crystal & symmetry & theory & remark & directionally averaged hole effective mass (harmonic mean) [m_e] \\
\hline
Mg1 O10 Sn4 Zn1 & Amm2 & PBE & doubtful & 1.629 \\